Computed values

r2SCAN gives Ta₂Ir₂GaSb (space group I4̄2d) a maximum longitudinal piezoelectric coefficient e_33* of 0.45 C/m2, a highest longitudinal piezoelectric charge constant d of 2.4 pC/N, a maximum shear piezoelectric coefficient d of 4.2 pC/N, a hydrostatic charge coefficient d_h (absolute value) of 0.0 pC/N, a largest longitudinal open-circuit electric field per unit uniaxial stress of 10.6 mV m/N and a largest squared electromechanical coupling coefficient for thickness vibration of 0.3 %. r2SCAN gives Ge₅Si₁₁ (space group P1) a maximum longitudinal piezoelectric coefficient e_33* of 0.00 C/m2, a highest longitudinal piezoelectric charge constant d of 0.0 pC/N, a maximum shear piezoelectric coefficient d of 0.0 pC/N, a hydrostatic charge coefficient d_h (absolute value) of 0.0 pC/N, a largest longitudinal open-circuit electric field per unit uniaxial stress of 0.2 mV m/N and a largest squared electromechanical coupling coefficient for thickness vibration of 0.0 %. r2SCAN predicts that CdZn₄Se₅ (space group P3m1) has a maximum longitudinal piezoelectric coefficient e_33* of 0.12 C/m2, a highest longitudinal piezoelectric charge constant d of 2.4 pC/N, a maximum shear piezoelectric coefficient d of 4.3 pC/N, a hydrostatic charge coefficient d_h (absolute value) of 0.7 pC/N, a largest longitudinal open-circuit electric field per unit uniaxial stress of 28.5 mV m/N and a largest squared electromechanical coupling coefficient for thickness vibration of 0.2 %. r2SCAN predicts that Sr2Zn2O2TeS (space group P3m1) has a maximum longitudinal piezoelectric coefficient e_33* of 0.51 C/m2, a highest longitudinal piezoelectric charge constant d of 6.9 pC/N, a maximum shear piezoelectric coefficient d of 13.7 pC/N, a hydrostatic charge coefficient d_h (absolute value) of 1.6 pC/N, a largest longitudinal open-circuit electric field per unit uniaxial stress of 65.7 mV m/N and a largest squared electromechanical coupling coefficient for thickness vibration of 2.4 %. r2SCAN gives Ga3AlP4 (space group P-43m) a maximum longitudinal piezoelectric coefficient e_33* of 0.12 C/m2, a highest longitudinal piezoelectric charge constant d of 0.8 pC/N, a maximum shear piezoelectric coefficient d of 1.5 pC/N, a hydrostatic charge coefficient d_h (absolute value) of 0.0 pC/N, a largest longitudinal open-circuit electric field per unit uniaxial stress of 8.7 mV m/N and a largest squared electromechanical coupling coefficient for thickness vibration of 0.1 %. r2SCAN+rVV10 and r2SCAN gives BiSbTe2S (space group R3m) a maximum longitudinal piezoelectric coefficient e_33* of 0.25 C/m2, a highest longitudinal piezoelectric charge constant d of 7.7 pC/N, a hydrostatic charge coefficient d_h (absolute value) of 4.5 pC/N, a largest longitudinal open-circuit electric field per unit uniaxial stress of 41.9 mV m/N, a largest squared electromechanical coupling coefficient for thickness vibration of 0.6 % and a max. thickness-shear k² of 0.3 %. r2SCAN+U+rVV10 and HSE06 predicts that Mn₂VO₉ (space group P2₁) has a maximum longitudinal piezoelectric coefficient e_33* of 0.40 C/m2, a highest longitudinal piezoelectric charge constant d of 11.3 pC/N, a maximum shear piezoelectric coefficient d of 24.1 pC/N, a hydrostatic charge coefficient d_h (absolute value) of 9.3 pC/N, a largest longitudinal open-circuit electric field per unit uniaxial stress of 166 mV m/N and a max. e31,f (clamped film) of 0.22 C/m2. r2SCAN predicts that lanthanum(III) molybdate (space group P4̄2₁m) has a maximum longitudinal piezoelectric coefficient e_33* of 0.10 C/m2, a highest longitudinal piezoelectric charge constant d of 2.6 pC/N, a maximum shear piezoelectric coefficient d of 6.7 pC/N, a hydrostatic charge coefficient d_h (absolute value) of 0.0 pC/N, a largest longitudinal open-circuit electric field per unit uniaxial stress of 32.4 mV m/N and a largest squared electromechanical coupling coefficient for thickness vibration of 0.1 %. r2SCAN gives ferroelectric lithium niobate (space group R3c) a maximum longitudinal piezoelectric coefficient e_33* of 4.77 C/m2, a highest longitudinal piezoelectric charge constant d of 42.6 pC/N, a maximum shear piezoelectric coefficient d of 85.0 pC/N, a hydrostatic charge coefficient d_h (absolute value) of 6.7 pC/N, a largest longitudinal open-circuit electric field per unit uniaxial stress of 75.3 mV m/N and a largest squared electromechanical coupling coefficient for thickness vibration of 28.5 %. r2SCAN+U and HSE06 predicts that K₂FeP₂O₇ (space group P4̄2₁m) has a maximum longitudinal piezoelectric coefficient e_33* of 0.08 C/m2, a highest longitudinal piezoelectric charge constant d of 1.4 pC/N, a maximum shear piezoelectric coefficient d of 4.4 pC/N, a hydrostatic charge coefficient d_h (absolute value) of 0.0 pC/N, a largest longitudinal open-circuit electric field per unit uniaxial stress of 28.1 mV m/N and a largest squared electromechanical coupling coefficient for thickness vibration of 0.2 %. r2SCAN predicts that yttrium molybdate (space group Pba2) has a maximum longitudinal piezoelectric coefficient e_33* of 0.17 C/m2, a highest longitudinal piezoelectric charge constant d of 2.6 pC/N, a maximum shear piezoelectric coefficient d of 5.8 pC/N, a hydrostatic charge coefficient d_h (absolute value) of 1.3 pC/N, a largest longitudinal open-circuit electric field per unit uniaxial stress of 34.4 mV m/N and a largest squared electromechanical coupling coefficient for thickness vibration of 0.5 %. r2SCAN+rVV10 and r2SCAN gives AgIn₃P₂Se₂ (space group P4̄m2) a maximum longitudinal piezoelectric coefficient e_33* of 0.20 C/m2, a highest longitudinal piezoelectric charge constant d of 4.1 pC/N, a maximum shear piezoelectric coefficient d of 8.2 pC/N, a hydrostatic charge coefficient d_h (absolute value) of 0.0 pC/N, a largest longitudinal open-circuit electric field per unit uniaxial stress of 37.8 mV m/N and a largest squared electromechanical coupling coefficient for thickness vibration of 0.4 %. r2SCAN+rVV10 and r2SCAN predicts that BaSrAuSb (space group F4̄3m) has a maximum longitudinal piezoelectric coefficient e_33* of 0.10 C/m2, a highest longitudinal piezoelectric charge constant d of 3.1 pC/N, a maximum shear piezoelectric coefficient d of 5.4 pC/N, a hydrostatic charge coefficient d_h (absolute value) of 0.0 pC/N, a largest longitudinal open-circuit electric field per unit uniaxial stress of 12.8 mV m/N and a largest squared electromechanical coupling coefficient for thickness vibration of 0.1 %. r2SCAN+rVV10 and r2SCAN predicts that Ag₃VS₄ (space group P4̄3m) has a maximum longitudinal piezoelectric coefficient e_33* of 0.07 C/m2, a highest longitudinal piezoelectric charge constant d of 7.0 pC/N, a maximum shear piezoelectric coefficient d of 12.1 pC/N, a hydrostatic charge coefficient d_h (absolute value) of 0.0 pC/N, a largest longitudinal open-circuit electric field per unit uniaxial stress of 131 mV m/N and a largest squared electromechanical coupling coefficient for thickness vibration of 0.3 %. r2SCAN predicts that stillwellite-type barium borophosphate has a maximum longitudinal piezoelectric coefficient e_33* of 0.10 C/m2, a highest longitudinal piezoelectric charge constant d of 1.4 pC/N, a maximum shear piezoelectric coefficient d of 5.2 pC/N, a hydrostatic charge coefficient d_h (absolute value) of 0.0 pC/N, a largest longitudinal open-circuit electric field per unit uniaxial stress of 19.5 mV m/N and a largest squared electromechanical coupling coefficient for thickness vibration of 0.1 %. r2SCAN+rVV10 and r2SCAN gives AsOF (space group P21) a maximum longitudinal piezoelectric coefficient e_33* of 0.54 C/m2, a highest longitudinal piezoelectric charge constant d of 15.8 pC/N, a maximum shear piezoelectric coefficient d of 24.0 pC/N, a hydrostatic charge coefficient d_h (absolute value) of 15.4 pC/N, a largest longitudinal open-circuit electric field per unit uniaxial stress of 236 mV m/N and a largest squared electromechanical coupling coefficient for thickness vibration of 8.9 %. r2SCAN+rVV10 and r2SCAN predicts that Ag₂GaAlSe₄ (space group I4̄) has a maximum longitudinal piezoelectric coefficient e_33* of 0.29 C/m2, a hydrostatic charge coefficient d_h (absolute value) of 0.0 pC/N, a largest squared electromechanical coupling coefficient for thickness vibration of 1.1 % and a max. e31,f (clamped film) of 0.39 C/m2. r2SCAN+U and HSE06 predicts that Zn₃MnO₄ (space group Pmn2₁) has a maximum longitudinal piezoelectric coefficient e_33* of 1.26 C/m2, a highest longitudinal piezoelectric charge constant d of 14.1 pC/N, a maximum shear piezoelectric coefficient d of 19.5 pC/N, a hydrostatic charge coefficient d_h (absolute value) of 0.1 pC/N, a largest longitudinal open-circuit electric field per unit uniaxial stress of 131 mV m/N and a largest squared electromechanical coupling coefficient for thickness vibration of 9.0 %. r2SCAN gives SrAlSiH (space group P3m1) a maximum longitudinal piezoelectric coefficient e_33* of 0.62 C/m2, a highest longitudinal piezoelectric charge constant d of 8.9 pC/N, a maximum shear piezoelectric coefficient d of 8.7 pC/N, a hydrostatic charge coefficient d_h (absolute value) of 8.2 pC/N, a largest longitudinal open-circuit electric field per unit uniaxial stress of 55.3 mV m/N and a largest squared electromechanical coupling coefficient for thickness vibration of 3.4 %. r2SCAN+rVV10 and r2SCAN predicts that CuAlP2Se6 (space group R3) has a maximum longitudinal piezoelectric coefficient e_33* of 0.10 C/m2, a highest longitudinal piezoelectric charge constant d of 2.1 pC/N, a maximum shear piezoelectric coefficient d of 4.6 pC/N, a hydrostatic charge coefficient d_h (absolute value) of 1.0 pC/N, a largest longitudinal open-circuit electric field per unit uniaxial stress of 42.4 mV m/N and a largest squared electromechanical coupling coefficient for thickness vibration of 0.3 %. r2SCAN predicts that Na4SnS4 (space group P-421c) has a maximum longitudinal piezoelectric coefficient e_33* of 0.17 C/m2, a highest longitudinal piezoelectric charge constant d of 10.0 pC/N, a maximum shear piezoelectric coefficient d of 22.9 pC/N, a hydrostatic charge coefficient d_h (absolute value) of 0.0 pC/N, a largest longitudinal open-circuit electric field per unit uniaxial stress of 139 mV m/N and a largest squared electromechanical coupling coefficient for thickness vibration of 1.1 %. r2SCAN gives Sr₂LaNbN₄ (space group Pmn2₁) a maximum longitudinal piezoelectric coefficient e_33* of 1.75 C/m2, a highest longitudinal piezoelectric charge constant d of 63.1 pC/N, a maximum shear piezoelectric coefficient d of 72.3 pC/N, a hydrostatic charge coefficient d_h (absolute value) of 17.5 pC/N, a largest longitudinal open-circuit electric field per unit uniaxial stress of 218 mV m/N and a largest squared electromechanical coupling coefficient for thickness vibration of 19.7 %. r2SCAN+rVV10 and r2SCAN gives Cd2TeS (space group P-4m2) a maximum longitudinal piezoelectric coefficient e_33* of 0.20 C/m2, a highest longitudinal piezoelectric charge constant d of 5.1 pC/N, a maximum shear piezoelectric coefficient d of 9.2 pC/N, a hydrostatic charge coefficient d_h (absolute value) of 0.0 pC/N, a largest longitudinal open-circuit electric field per unit uniaxial stress of 55.9 mV m/N and a largest squared electromechanical coupling coefficient for thickness vibration of 0.6 %. r2SCAN gives Ga₂SnO₄ (space group Ama2) a maximum longitudinal piezoelectric coefficient e_33* of 1.13 C/m2, a hydrostatic charge coefficient d_h (absolute value) of 9.3 pC/N, a largest longitudinal open-circuit electric field per unit uniaxial stress of 366 mV m/N and a largest squared electromechanical coupling coefficient for thickness vibration of 15.1 %.